* trigonal HfSSe (space group P-3m1), neutral S monovacancy, cell size N_atoms = 24: PBE0 (remark: doubtful) total magnetic moment per cell 0.000 Bohr magnetons
* monoclinic ZnSnO3 (space group P2/c), Al on the Sn site, 25% Al substitution: DFT-r2SCAN (remark: doubtful) total magnetic moment per cell 0.054 Bohr magnetons, largest single-site spin moment (m_max) 0.034 Bohr magnetons